Hg2Zn5S7 in I-4m2 by HSE → mean electron mass 0.20 electron masses
CuNCO in #11, +1.5% (001) biaxial strain, out-of-plane dimension fixed by r²SCAN+D3(BJ) (remark: doubtful) → mean electron mass 1.59 electron masses
C2N2Se in #61, same cell size and shape as C2N2S by r²SCAN (remark: doubtful: the result may have an error that comes from the set-up or the analysis) → mean electron mass 1.39 electron masses
C18H4F4N4S4 in #2, at p = 4.5 GPa by HSE06+D3 → mean electron mass 1.45 electron masses
MgIn2SiN4 in I-42m, +2.4% biaxial strain in the (001) plane by MS0 → mean electron mass 0.19 electron masses
SrS3 in #41, ε_biax = +1.2% in the (001) plane by LDA → mean electron mass 0.63 electron masses
InAsO4 in #14 by r²SCAN → mean electron mass 0.23 electron masses
C2H5O3Re in #14, at p = 3 GPa by SCAN (remark: doubtful) → mean electron mass 4.79 electron masses